DFT results

When the Co-substituted Σ5 (210)[001] STGB (Ni site) of CsCl-type NiAl (GB solute coverage = 1.36 atoms nm⁻²) is calculated with RPBE (remark: not checked against measurements; the solute's site lies off the boundary plane), the segregation energy at the most favorable site relative to the corresponding bulk NiAl site, negative if segregating is 0.02 eV.